First-principles data

1. HBr adsorbed on bare anatase TiO2(001), coverage 0.78 per nm², reacted: split into Br (on Ti) and H (on O), 1 Br-H bond opened: ωB97M-V//r2SCAN+rVV10 (remark: not checked against measurements; the real surface's reconstruction is left out; the surface is metastable, as it has a lower form; other products may be lower) reaction energy for chemisorption from the gas, with reaction at the surface (negative = exothermic) -2.20 eV
2. Si2H6 adsorbate on a hydroxylated In2O3(111) surface (bixbyite structure) with a bridging OH coverage of 3.4 per nm², coverage 0.56 per nm², reacted: split into 2 × SiH3 (on O), 1 Si-Si bond opened: RPBE-D3//r2SCAN+rVV10 (remark: not checked against measurements; electrons probably enter the slab's conduction band, so it's sensitive to the cell and method; other products may be lower) reaction energy for chemisorption from the gas, with reaction at the surface (negative = exothermic) -2.10 eV
3. acetic acid adsorbed on AlN(0001), with OH on three in four of the top Al atoms and H2O on the rest, coverage 1.00 per nm², reacted: split into C2H3O2 (on Al) and H (on O), 1 O-H bond opened: rev-vdW-DF2//r2SCAN+rVV10 (remark: not checked against measurements; the slab has an unscreened polarization field; the surface is metastable, as it has a lower form; other products may be lower) reaction energy for chemisorption from the gas, with reaction at the surface (negative = exothermic) -0.96 eV
4. trisilylamine adsorbed on Si(100)-(2×1), with one F on each dimer atom, coverage 0.85 per nm², reacted: split into Si3NH8F (with F from the surface, unbound) and H (on Si), 1 Si-H bond opened: r2SCAN+rVV10 (remark: not checked against measurements; other products may be lower) reaction energy for chemisorption from the gas, with reaction at the surface (negative = exothermic) -1.17 eV
5. ZnEt2 adsorbed on GaAs(100)-(2×2), ending in As-S pairs, coverage 0.78 per nm², reacted: split into ZnC2H5 (on As and S) and C2H5 (on As), 1 Zn-C bond opened: ωB97M-V//r2SCAN+rVV10 (remark: not checked against measurements; other products may be lower) reaction energy for chemisorption from the gas, with reaction at the surface (negative = exothermic) -2.45 eV
6. NF3 adsorbed on bare Ta(110), coverage 0.81 per nm², reacted: split into N (on Ta) and 3 × F (on Ta), 3 F-N bonds opened: rev-vdW-DF2 (remark: the same calculation in r2SCAN+rVV10 missed its lab check; other products may be lower) reaction energy for chemisorption from the gas, with reaction at the surface (negative = exothermic) -14.95 eV
7. PH3/Re(0001), clean surface, coverage 0.95 per nm², reacted: split into PH (on Re) and 2 × H (on Re), 2 P-H bonds opened: RPBE (remark: the same calculation in r2SCAN+rVV10 missed its lab check; other products may be lower) reaction energy for chemisorption from the gas, with reaction at the surface (negative = exothermic) -2.68 eV
8. hexafluoroacetylacetone (enol) adsorbed on GaN(0001), with OH on three in four of the top Ga atoms and H2O on the rest, coverage 0.95 per nm², reacted: split into C5HO2F6 (unbound) and H (on O), 1 O-H bond opened: ωB97M-V//r2SCAN+rVV10 (remark: not checked against measurements; the slab has an unscreened polarization field; the surface is metastable, as it has a lower form; other products may be lower) reaction energy for chemisorption from the gas, with reaction at the surface (negative = exothermic) -0.86 eV
9. Cp2Mg on the clean Ti(0001) surface, coverage 0.84 per nm², reacted: split into MgC10H6 (on Ti) and 4 × H (on Ti), 4 C-H bonds opened: r2SCAN+rVV10 (remark: this method missed its lab check; the slab's magnetism is unchecked; the slab's magnetism is probably much exaggerated; other products may be lower) reaction energy for chemisorption from the gas, with reaction at the surface (negative = exothermic) -7.83 eV
10. acetylacetone (enol) adsorbed on bare 4H-SiC(11-20), coverage 0.93 per nm², reacted: split into C5H7O2 (on C and Si) and H (on C), 1 O-H bond opened and 1 C-C bond formed: r2SCAN+rVV10 (remark: this method missed its lab check; other products may be lower) reaction energy for chemisorption from the gas, with reaction at the surface (negative = exothermic) -5.28 eV
11. NO adsorbed on Si0.5Ge0.5(100) terminated by OH at every dimer Si and H at every dimer Ge, on alternating sides of the row, coverage 0.82 per nm², reacted: its N on 1 Ge and 1 Si, inserted into a surface bond, and in the surface 1 Ge-Si bond opened: rev-vdW-DF2//r2SCAN+rVV10 (remark: not checked against measurements; one random arrangement of the alloy; other products may be lower) reaction energy for chemisorption from the gas, with reaction at the surface (negative = exothermic) -1.44 eV
12. HBr/amorphous HfO2 adsorption system with a bare substrate, coverage 0.84 per nm², reacted: split into Br (on Hf) and H (on O), 1 Br-H bond opened: RPBE-D3//r2SCAN+rVV10 (remark: not checked against measurements; one small patch, and a learned potential made the glass; other products may be lower) reaction energy for chemisorption from the gas, with reaction at the surface (negative = exothermic) -2.26 eV
13. SiMe3(NMe2) adsorbed on Ge(100)-(2×1), with one SH and one H on each dimer, and every SH on the same side of the row, coverage 0.78 per nm², reacted: SiC5H16N (with H from the surface, unbound): r2SCAN+rVV10 (remark: not checked against measurements; other products may be lower) reaction energy for chemisorption from the gas, with reaction at the surface (negative = exothermic) -0.84 eV